zinc blende gallium arsenide, interstitial Ta atom | HSE06 hybrid DFT | distance from the Ta atom to its nearest neighbour, Ga (charge +2): 2.66 Å | distance from the Ta atom to its nearest neighbour, Ga (charge +1): 2.54 Å | distance from the Ta atom to its nearest neighbour, Ga (charge 0): 2.52 Å